formula, case, functional, remark, isotropic hyperfine coupling constant of ¹⁷⁷Hf [MHz], b(¹⁷⁷Hf) in A∥ = a + 2b [MHz]
m-hafnium oxide, "titanium–vacancy complex (Ti_Hf–V_O), charge 0, spin 1, on the O site with 3 Hf at a mean 2.08 Å, about C1 symmetry, nucleus: Hf with 7 O at 2.05 to 2.25 Å, 6.19 Å from the atom with the most spin", HSE06 hybrid DFT, hardly checked against measurements for such a metal; the isotropic part lacks core polarization, 5.10, 0.22